DFT results

Q: What does r²SCAN+U give for LaVP₂O₈ (C2)?
A: The gap slope with pressure is 6.9 meV/GPa, the computed gap slope with log volume is -0.59 eV, the computed least direct gap slope with log volume is -0.60 eV, the log moment slope with log volume is 0.06 and the hydrostatic bulk modulus is 86.0 GPa.

Q: What does r²SCAN give for dicesium pentafluoroaluminate (Pmn2₁)?
A: The gap slope with pressure is 146 meV/GPa, the computed gap slope with log volume is -3.60 eV, the computed least direct gap slope with log volume is -3.95 eV and the hydrostatic bulk modulus is 24.7 GPa.

Q: What does r²SCAN+rVV10 give for MnAu₂(CN)₈·8H₂O (P1̄)?
A: The gap slope with pressure is -207 meV/GPa, the computed gap slope with log volume is 3.22 eV, the computed least direct gap slope with log volume is 3.14 eV, the log moment slope with log volume is -0.02 and the hydrostatic bulk modulus is 15.6 GPa.

Task: estimate the r²SCAN+U result for Cs2KTiF6 (Immm).
Answer: gap slope with pressure -8.6 meV/GPa, computed gap slope with log volume 0.34 eV, computed least direct gap slope with log volume 0.34 eV, log moment slope with log volume 0.02 and hydrostatic bulk modulus 39.1 GPa

Q: What does r²SCAN+rVV10 give for C₁₆H₁₄CaN₂O₄ (C2/c)?
A: The gap slope with pressure is -101 meV/GPa, the computed gap slope with log volume is 1.69 eV, the computed least direct gap slope with log volume is 1.68 eV and the hydrostatic bulk modulus is 16.7 GPa.

Q: What does r²SCAN give for Ca₆Si₂O (P2₁/c)?
A: The gap slope with pressure is -12.4 meV/GPa, the computed gap slope with log volume is 0.43 eV and the hydrostatic bulk modulus is 34.4 GPa.

Task: estimate the r²SCAN result for IrBiS (P2₁3).
Answer: gap slope with pressure 14.7 meV/GPa, computed gap slope with log volume -2.02 eV, computed least direct gap slope with log volume -0.88 eV and hydrostatic bulk modulus 137 GPa

Q: What does r²SCAN give for Ga₃Sr₃SbSi₂O₁₄ (P321)?
A: The gap slope with pressure is 60.9 meV/GPa, the computed gap slope with log volume is -6.71 eV, the computed least direct gap slope with log volume is -6.14 eV and the hydrostatic bulk modulus is 110 GPa.

Task: estimate the r²SCAN+U+rVV10 result for Mo₂OF₈ (C2/m).
Answer: gap slope with pressure 0.6 meV/GPa, computed gap slope with log volume -0.01 eV, computed least direct gap slope with log volume -0.07 eV, log moment slope with log volume 0.03 and hydrostatic bulk modulus 14.6 GPa

Q: What does r²SCAN give for AlAgSi₃O₈ (P1̄)?
A: The gap slope with pressure is -9.7 meV/GPa, the computed gap slope with log volume is 0.71 eV, the computed least direct gap slope with log volume is 0.96 eV and the hydrostatic bulk modulus is 73.3 GPa.

Task: estimate the r²SCAN+rVV10 result for C8H16B2CaN4 (Ccce).
Answer: gap slope with pressure -55.1 meV/GPa, computed gap slope with log volume 0.73 eV, computed least direct gap slope with log volume 0.73 eV and hydrostatic bulk modulus 13.2 GPa

Q: What does r²SCAN give for Ti₂CaO₅ (Cmcm)?
A: The gap slope with pressure is -4.7 meV/GPa, the computed gap slope with log volume is 0.41 eV, the computed least direct gap slope with log volume is 0.35 eV and the hydrostatic bulk modulus is 87.1 GPa.

Task: estimate the r²SCAN+rVV10 result for CdZnTe2 (P3m1).
Answer: gap slope with pressure 65.8 meV/GPa, computed gap slope with log volume -3.01 eV, computed least direct gap slope with log volume -3.01 eV and hydrostatic bulk modulus 45.7 GPa

Q: What does r²SCAN+U give for MnCa₂SbO₆ (P2₁/m)?
A: The gap slope with pressure is -20.9 meV/GPa, the computed gap slope with log volume is 3.11 eV, the computed least direct gap slope with log volume is 3.00 eV, the log moment slope with log volume is 0.24 and the hydrostatic bulk modulus is 148 GPa.

Task: estimate the r²SCAN result for ordered Cd₀.₅Zn₀.₅GeAs₂ (I4̄).
Answer: gap slope with pressure 90.2 meV/GPa, computed gap slope with log volume -5.89 eV, computed least direct gap slope with log volume -5.89 eV and hydrostatic bulk modulus 65.3 GPa

Task: estimate the r²SCAN+rVV10 result for CaBa₂As₂ (P2₁/c).
Answer: gap slope with pressure -4.1 meV/GPa, computed gap slope with log volume 0.14 eV, computed least direct gap slope with log volume -0.12 eV and hydrostatic bulk modulus 33.3 GPa

Q: What does r²SCAN give for Al2VS4 (C2/m)?
A: The gap slope with pressure is -24.9 meV/GPa, the computed gap slope with log volume is 2.04 eV, the computed least direct gap slope with log volume is 0.13 eV, the log moment slope with log volume is 0.31 and the hydrostatic bulk modulus is 81.8 GPa.

Task: estimate the r²SCAN result for AlIrMnTi (I4̄m2).
Answer: gap slope with pressure -3.8 meV/GPa, computed gap slope with log volume 0.63 eV, computed least direct gap slope with log volume 0.81 eV, log moment slope with log volume 0.93 and hydrostatic bulk modulus 164 GPa

Task: estimate the r²SCAN+rVV10 result for C₁₄H₁₁ClN₂O (P1̄).
Answer: gap slope with pressure -35.3 meV/GPa, computed gap slope with log volume 0.45 eV, computed least direct gap slope with log volume 0.66 eV and hydrostatic bulk modulus 12.6 GPa

Q: What does r²SCAN give for YCuMo2O8 (P1)?
A: The gap slope with pressure is -45.6 meV/GPa, the computed gap slope with log volume is 3.70 eV, the computed least direct gap slope with log volume is 3.30 eV and the hydrostatic bulk modulus is 81.2 GPa.

Task: estimate the r²SCAN result for aluminum rubidium sulfate (P3̄m1).
Answer: gap slope with pressure 143 meV/GPa, computed gap slope with log volume -4.30 eV, computed least direct gap slope with log volume -4.33 eV and hydrostatic bulk modulus 29.9 GPa

Task: estimate the r²SCAN result for barium vanadium trisulfide (Cc).
Answer: gap slope with pressure -77.6 meV/GPa, computed gap slope with log volume 2.67 eV, computed least direct gap slope with log volume 2.67 eV, log moment slope with log volume 0.35 and hydrostatic bulk modulus 34.4 GPa

Task: estimate the r²SCAN result for SnRhS (P2₁/c).
Answer: gap slope with pressure 0.1 meV/GPa, computed gap slope with log volume -0.01 eV, computed least direct gap slope with log volume -1.99 eV and hydrostatic bulk modulus 126 GPa

Q: What does r²SCAN give for NiSi₆₄ (R3̄m)?
A: The gap slope with pressure is -15.6 meV/GPa, the computed gap slope with log volume is 1.52 eV and the hydrostatic bulk modulus is 97.6 GPa.